DFT results

| formula | symmetry | case | functional | remark | result |
|---|---|---|---|---|---|
| BaSrSbVO6 | Pm | - | LDA+U | - | DOS near EF (about ±0.4 eV) 0.109 states/eV per atom; spin polarization near EF 59.43 %; largest single-site spin moment (m_max) 0.777 μ_B |
| TaNb3Se8 | P2/m | neutral Se vacancy (site 2 of 4), 24-atom cell | DFT-PBEsol | - | DOS near EF (about ±0.4 eV) 0.645 states/eV per atom |
| Si6CGe5 | P3m1 | neutral Ge-on-Si antisite (site 2 of 6), 36-atom cell | optB86b-vdW | - | DOS near EF (about ±0.4 eV) 0.086 states/eV per atom |
| SrPbNb2O6 | Fm-3m | Tl substituting for Pb, 1 in 4 | DFT-r2SCAN | - | DOS near EF (about ±0.4 eV) 0.288 states/eV per atom |
| GaAl3N3P | P3m1 | neutral vacancy on the N sublattice (V(N)) (next to 1 Al and 3 Ga), 32 atoms/cell | DFT-r2SCAN | - | DOS near EF (about ±0.4 eV) 0.103 states/eV per atom |
| Hf3ZrMoWN6 | R3 | - | DFT-r2SCAN | - | DOS near EF (about ±0.4 eV) 0.390 states/eV per atom; ΔH_mix relative to Hf3ZrMo2N6 (R3) and Hf3ZrW2N6 (R3) -0.440 meV atom⁻¹ |
| AgAu2 | Immm | - | DFT-PBEsol | - | DOS near EF (about ±0.4 eV) 0.264 states/eV per atom |
| AlCu | P6_3/mmc | Pd on the Cu site (Pd(Cu)), 1 out of 18 | DFT-PBEsol | doubtful | DOS near EF (about ±0.4 eV) 0.215 states/eV per atom |
| beta-Sn | - | - | rVV10 | - | DOS near EF (about ±0.4 eV) 0.497 states/eV per atom |
| Hf3W3C5 | Cm | neutral vacancy on the W sublattice (V(W)) (site 2 of 2), 33 atoms/cell | DFT-PBE | - | DOS near EF (about ±0.4 eV) 0.314 states/eV per atom |
| YAuGe | Cmc2_1 | Zr on the Y site (Zr(Y)), 1 out of 8 | DFT-r2SCAN | - | DOS near EF (about ±0.4 eV) 0.263 states/eV per atom |
| rock-salt InSe | Fm-3m | - | DFT-PBEsol | - | DOS near EF (about ±0.4 eV) 0.424 states/eV per atom |
| YSc5N6 | P-3m1 | neutral vacancy on the N sublattice (V(N)) (site 3 of 3), 36 atoms/cell | DFT-PBEsol | - | DOS near EF (about ±0.4 eV) 0.139 states/eV per atom |
| TaP | Fm-3m | - | DFT (LDA) | - | DOS near EF (about ±0.4 eV) 0.628 states/eV per atom |
| Si4Ge3C | P-43m | Bi substituting for Ge, 1 in 24 | DFT (LDA) | - | DOS near EF (about ±0.4 eV) 0.122 states/eV per atom |
| Mo3Ni2 | C2/m | - | DFT-PBEsol | - | DOS near EF (about ±0.4 eV) 0.658 states/eV per atom |
| IrWO5 | Amm2 | neutral O vacancy (next to 2 Ir and 1 W), 28-atom cell | r2SCAN+rVV10 | - | DOS near EF (about ±0.4 eV) 0.298 states/eV per atom |
| HfTa2C3 | P-3m1 | - | MS2 | - | DOS near EF (about ±0.4 eV) 0.255 states/eV per atom |
| Hf6CN5 | P-3m1 | O on the N site (O(N)) (site 1 of 3), 1 out of 15 | DFT-PBEsol | - | DOS near EF (about ±0.4 eV) 0.262 states/eV per atom |
| InGaSbAs | P3m1 | Se substituting for Sb, 11.1% Se | DFT-PBE | - | DOS near EF (about ±0.4 eV) 0.129 states/eV per atom |
| NbWMo2Se8 | Pmm2 | - | r2SCAN+D3(BJ) | - | DOS near EF (about ±0.4 eV) 0.257 states/eV per atom |
| InGa2SbAs2 | P3m1 | neutral vacancy on the Sb sublattice (V(Sb)), 24 atoms/cell | DFT (LDA) | doubtful | DOS near EF (about ±0.4 eV) 0.126 states/eV per atom |
| SnC | P3m1 | - | DFT (LDA) | - | DOS near EF (about ±0.4 eV) 0.085 states/eV per atom |
| YTaC2 | R-3m | Hf substituting for Ta, 1 in 7 | DFT (LDA) | - | DOS near EF (about ±0.4 eV) 0.202 states/eV per atom |
| HfZrNbN3 | C2 | - | revPBE | - | DOS near EF (about ±0.4 eV) 0.338 states/eV per atom |
| CoNi3HfZrSi4 | P2 | - | DFT-PBE | - | DOS near EF (about ±0.4 eV) 0.550 states/eV per atom; spin polarization near EF 0.10 %; largest single-site spin moment (m_max) 0.631 μ_B |
| ZrHf5C2N4 | C2/m | - | DFT-PBEsol | - | DOS near EF (about ±0.4 eV) 0.262 states/eV per atom; ΔH_mix relative to ZrHf5N6 (C2/m) and ZrHf5C6 (C2/m) -39.02 meV atom⁻¹ |
| marcasite LiO2 | Pnnm | F on the O site (F(O)), 1 out of 16 | DFT-PBEsol | doubtful | DOS near EF (about ±0.4 eV) 0.536 states/eV per atom |
| Ni3S4 | I4_1/amd | neutral vacancy on the Ni sublattice (V(Ni)) (4-fold site), 28 atoms/cell | r2SCAN+rVV10 | - | DOS near EF (about ±0.4 eV) 0.523 states/eV per atom |
| CdSiH6 | R-3 | neutral vacancy on the Cd sublattice (V(Cd)), 32 atoms/cell | DFT-PBE | - | DOS near EF (about ±0.4 eV) 0.148 states/eV per atom |
| Nb4Se7Te | P3m1 | - | PW91 | doubtful | DOS near EF (about ±0.4 eV) 0.740 states/eV per atom |
| orthorhombic OsB2 | - | P on the B site (P(B)), 1 out of 16 | LAK | - | DOS near EF (about ±0.4 eV) 0.204 states/eV per atom |